Computed values

formula  case  functional  nearest Ni neighbor distance of the Mn solute [Å]  nearest Al neighbor distance of the Mn solute [Å]  Hirshfeld magnetic moment of the Mn solute [μ_B]  Mn solute Voronoi volume [Å3]
Mn substituting for Ni at the Σ5 (210)[001] symmetric tilt grain boundary in CsCl-type NiAl  most stable site, one solute atom per 0.73 nm²  r2SCAN  2.42  2.53  3.45  13.0